Simulation summary

Ag3Zn7 (P3m1) by PET-MAD-S 1.6 (machine-learned potential) -> Voigt–Reuss–Hill shear modulus 39.21 GPa, E_Hill 102.2 GPa, second-order elastic constant C11 129.3 GPa, second-order elastic constant C12 65.33 GPa, second-order elastic constant C13 57.49 GPa, second-order elastic constant C33 162.7 GPa
HfVO4 (Pmn2_1), vanadium-site antimony, 1 in 4 by DFT (r2SCAN) -> total spin magnetic moment of the cell 3.999 μB, largest atomic spin magnetic moment 1.420 μB
Sn2SiGeO8 (P1) by DFT (PBEsol) -> average electron effective mass 0.54 m₀
BaN2 (C2/c), (010) surface plane, 8.7 Å film by DFT (PBEsol) -> surface energy σ 0.65 J m⁻²